Calculated properties

At the r2SCAN meta-GGA level, Ti$_{2}$Nb$_{3}$Cu$_{2}$ (C2/m) shows a calculated bandgap energy of 0.00 eV. According to r2SCAN meta-GGA, La3Cu4Si4 (Immm) has an absorption cross section per unit volume of a small sphere in water from 400 to 700 nm of 16 μm²/μm³ and an absorption cross section per unit volume of a small sphere in water from 700 to 1350 nm of 7.1 μm²/μm³. At the r2SCAN meta-GGA level, LuRuGa$_{2}$ (P2$_{1}$/m) shows an ε$_{2}$^inter(3 eV) of 13 and an ε$_{2}$^inter(5 eV) of 9.5. At the r2SCAN meta-GGA level, Y$_{8}$P$_{3}$NS$_{3}$ (R$\bar{3}$m) shows an Y–N nearest-neighbor distance of 2.54 Å, an Y–P nearest-neighbor distance of 2.73 Å and an Y–S nearest-neighbor distance of 2.79 Å. At the r2SCAN meta-GGA level, Sr$_{2}$CrPt$_{3}$As$_{4}$ (P$\bar{4}$m2) shows a G-modulus of 39.4 GPa, a Young's modulus of 105 GPa, a Poisson's ratio of 0.33, a calculated density of 9.21 g/cm3, a bulk modulus of elasticity of 100 GPa and an A$_{U}$ of 0.10. According to r2SCAN meta-GGA, Fe$_{2}$WAl (Fm$\bar{3}$m) has a Fe 3d partial density of states at the Fermi level per eV per Fe atom of 0.41, a W 5d partial density of states at the Fermi level per eV per W atom of 0.36 and an Al 3p partial density of states at the Fermi level per eV per Al atom of 0.13. According to r2SCAN+U shifted to the HSE06 gap, Li$_{2}$MnBr$_{4}$ (Cmmm) has a refractive index for 589 nm light polarised parallel to the a-axis of 1.88, a refractive index at 589 nm for light polarized along b of 1.89 and a refractive index at 589 nm for light polarized along c of 1.90. At the HSE06 hybrid DFT level, Mg3SnSe4 (I-42m) shows a calculated bandgap energy of 1.60 eV.